rVV10 gives I8BrCl3 (P1, No. 1) a calculated E_g of 1.0 eV. HSE06 gives Cu2B2S3Se (C2, No. 5) ((001) in-plane biaxial strain of -1%) a calculated minimum vertical band gap of 2.554 eV. PBEsol gives Al4PAsSb2 (P3m1, No. 156) a direction-averaged hole mass m_h (harmonic mean) of 0.261 m_0, a Hill-averaged shear modulus G_H of 32.77 GPa, an E_VRH of 83.84 GPa, a C11 of 110.9 GPa and a C12 of 42.40 GPa. WC gives TiTa5Pt2 (P-4m2) a calculated E_g of 0.0 eV. PBEsol predicts that YFe2Si2 (I4/mmm, No. 139) has a lowest optical phonon frequency at Γ (imaginary shown as negative) of 166.4 1/cm. PET-MAD-S 1.6 (machine-learned potential) predicts that Pd4SnBi (F-43m, No. 216) has an atomic volume of 18 Å3/atom. TPSSh gives ilmenite-type LiNbO3 (remark: doubtful: it includes the strain energy of another functional's geometry) a ΔE (vs. P4mm phase) of -42.55 meV/atom. In the lab, unstrained YCuO2 (phase not stated) shows an optical gap of 3.5 eV. B3LYP predicts that delafossite YCuO2 (R-3m) (+0.8% biaxial strain in the (0001) plane) has a calculated E_g of 4.4 eV. r²SCAN+D3(BJ) predicts that InGa2TeSe2 (P3m1, No. 156) ((0001) in-plane biaxial strain of +3.6%) has a strain along the (0001) plane normal of -2.681 %. PBEsol predicts that Zr4Si2CN (P-3m1, No. 164) has an atomic volume of 15 Å3/atom. HSE06 predicts that beta-PtO2 (Pnnm) (-3% uniaxial strain along [001]) has a calculated minimum vertical band gap of 2.128 eV, a ΔE vs. the undeformed cell of 13.65 meV/atom and a uniaxial stress σ (positive in tension) of -13.14 GPa. r2SCAN gives AuSn (P2/m, No. 10) a DOS within ~0.4 eV of E_F of 0.391 states/eV per atom.